Computed values

Formula & Symmetry & Method & Birefringence at 589 nm (if below the direct band gap) & Index of refraction at λ = 589 nm (if hν is below the direct bandgap) \\
\hline
Zn2SbBF4 & P212121, no. 19 & r2SCAN+rVV10 with independent particles and HSE06's gap, at 589 nm & 0.167 & 2.17 \\
Li2B2S5 & Cmcm, no. 63 & r2SCAN+rVV10 with independent particles and HSE06's gap, at 589 nm & 0.467 & 2.17 \\
cassiterite (SnO2) & - & r2SCAN+rVV10 with independent particles and HSE06's gap, at 589 nm & 0.074 & 1.97 \\
HgNbO3 & P21/c, no. 14 & r2SCAN with independent particles and HSE06's gap, at 589 nm & 0.293 & 2.53 \\
Hg3Ta2O2F8 & P-1, no. 2 & r2SCAN+rVV10 with independent particles and HSE06's gap, at 589 nm & 1.779 & 2.59 \\
Cs2Ni3S4 & Fmmm, no. 69 & r2SCAN+rVV10 with independent particles and HSE06's gap, at 589 nm & 0.200 & 2.58 \\
Hg3ZrSe2Cl6 & P21/c & r2SCAN+rVV10 with independent particles and HSE06's gap, at 589 nm & 0.129 & 2.30 \\
HgCd2Br6 & C222, no. 21 & r2SCAN+rVV10 with independent particles and HSE06's gap, at 589 nm & 0.044 & 2.04 \\
Ba2OTe & P4/nmm, no. 129 & r2SCAN with independent particles and HSE06's gap, at 589 nm & 0.089 & 2.32 \\
W2Sb3O9(BO3) & P1, no. 1 & r2SCAN with independent particles and HSE06's gap, at 589 nm & 0.093 & 2.16 \\
Ba2HfSbO6 & R3m & r2SCAN with independent particles and HSE06's gap, at 589 nm & 0.044 & 2.20 \\
AgMoO2(AsO4) & P212121, no. 19 & r2SCAN with independent particles and HSE06's gap, at 589 nm & 0.129 & 2.18 \\